Calculated properties

tetragonal FrAgHgS2 (I-4m2, tetragonal) by TASK => electron band mass 0.28 m₀